First-principles data

Q: What does MACE-MPA-0 (machine-learned potential) give for ordered Sn2SbBr0.5Cl0.5 in #10?
A: The ΔE_mix vs. R-3m Sn2SbCl and R-3m Sn2SbBr is 1.342 meV/atom.